Calculated properties

| Compound | Space group | System | Theory | Remark | Result |
|---|---|---|---|---|---|
| GaAlCl₄(001) slab | P2₁/c | 9.4 Å slab | DFT (PBEsol) | - | EA 2.7 eV |
| MgCeSn₂ | I4̄2m | - | HSE06 hybrid DFT | - | calculated bandgap 0.0 eV |
| hexagonal WSi₂ | P6₂22 | Cd_{Si}, sublattice concentration 1/18 | r2SCAN meta-GGA | doubtful | ΔE_sub 2.1 eV |
| PdPtSn | P6̄2m | - | DFT-LDA | doubtful | electronic density of states near the Fermi level (within about 0.4 eV) 0.286 states/eV per atom |
| γ-PdCl₂ | - | freestanding sheet, 1-layer-thick film | mTASK | - | ionization potential (IP) 6.8 eV |
| Fe₄Pt₂Ni | I4mm | - | DFT (PBEsol) | - | atomic volume 12 Å³/atom |
| Hg₃Zn₅Te₈ | Cm | neutral Vac_{Hg} (site 2 of 2), 32-atom supercell, referenced to the pure elements | DFT (PBEsol) | - | E_f 1.4 eV |
| L12 PtNi₃ | - | Sc_{Ni}, sublattice concentration 1/24 | optPBE-vdW | doubtful: it includes the strain energy of another functional's geometry | ΔE_sub -2.0 eV |
| Fe2Co3 | P-6m2 | - | DFT (PBEsol) | doubtful | electronic density of states near the Fermi level (within about 0.4 eV) 1.246 states/eV per atom; spin polarization near E_F -12.81 %; largest atomic spin magnetic moment 1.620 μ_B |
| In3AsSb2 | C2/m | P substituting for Sb (next to 5 In and 1 Sb), 1 in 8 | HSE06 hybrid DFT | - | electronic density of states near the Fermi level (within about 0.4 eV) 0.270 states/eV per atom |
| CdHg2Se2Te | Cmc21 | (110) surface, 13.2 Å film | r2SCAN+D3(BJ)-ATM | - | ionization potential (IP) 5.5 eV |
| Y2Pt3Cu | P63/mmc | (10-10) surface, 4.7 Å film | BEEF-vdW | doubtful: it includes the strain energy of another functional's geometry | surface energy 1.4 J/m2 |
| cubic Mg₂Ge(111) slab | - | 3.7 Å slab | DFT (PBEsol) | - | EA 2.9 eV |
| MgCu₃Zn₂ | - | slab model of the (101̄0) surface, ca. 11 Å thick | vdW-DF2 | - | E_vac − E_F 4.1 eV |
| L21 ScPd₂Ga(110) slab | - | 15.6 Å slab | r2SCAN meta-GGA | - | E_vac − E_F 4.0 eV |
| LaYInGa(110) slab | P4mm | 5.2 Å slab | DFT (PBEsol) | - | E_vac − E_F 3.1 eV |
| CaAu₂In | P6₃/mmc | Sn_{In}, sublattice concentration 1/8 | r2SCAN meta-GGA | - | unit cell dimension a 4.742 angstrom; unit-cell edge length c 9.132 angstrom; mean dopant-site bond length (CN = 6) 2.883 angstrom; relative change in volume per atom 0.095 % |
| WIr3 | Pm-3m | (111) surface, 6.7 Å film | r2SCAN meta-GGA | - | surface energy 2.6 J/m2 |
| Ni3ZnAl2 | P4/mmm | - | r2SCAN meta-GGA | - | unit cell dimension a 2.852 angstrom; unit-cell edge length c 8.618 angstrom; ρ_calc 6.999 g/cm3; average nearest-neighbor distance ⟨d_NN⟩ 2.463 angstrom; shortest interatomic contact 2.451 angstrom |
| CdHg2Zn2Se5 | Imm2 | - | PET-MAD-S 1.6 (machine-learned potential) | - | atomic volume 27 Å³/atom |
| NiCu₃(001) slab | Pmmn | 17.2 Å slab | HSE06 hybrid DFT | - | electronic density of states near the Fermi level (within about 0.2 eV) 0.283 states/eV per atom |
| Y₃O₄Cl | Cmcm | S_{O} (site 1 of 3), sublattice concentration 1/16 | MACE-MPA-0 (machine-learned potential) | - | ΔE_sub 3.1 eV |
| CsReCl₆(112̄0) slab | R3̄ | 14.0 Å slab | DFT-LDA | doubtful: it includes the strain energy of another functional's geometry | surface energy 0.2 J/m2 |
| Co₄Ni | Immm | - | MEAM (force field) | - | frequency of the lowest Γ-point optical mode (negative values denote imaginary frequencies) 126.4 1/cm |